formula & symmetry & method & avg. Bader vol. (Gd) [Å3] & avg. Bader vol. (Au) [Å3] & avg. Bader vol. (Bi) [Å3] \\
\hline
cubic Au3Bi4Gd3 & I-43d, No. 220 & r2SCAN+rVV10 & 18.9 & 25.9 & 30.7 \\